First-principles data

With r²SCAN, we obtain for an In atom (bonded to 5 O; to 6 O without the defect; 2.47 Å from the defect) at an O vacancy (charge 0; the missing O was bonded to 2 In and 2 Zn; nearest metals In at 1.5 Å, Zn at 2.0 Å, In at 2.5 Å, Zn at 2.5 Å and Zn at 3.3 Å) in In-Zn-O in the amorphous phase (In:Zn at. ratio 1:5) (remark: such values missed their lab check, which had only other elements; a learned potential made the glass; includes a lasting rearrangement of the glass) a quadrupole coupling C_Q of ¹¹⁵In of -206 MHz and a field-gradient asymmetry η of 0.61.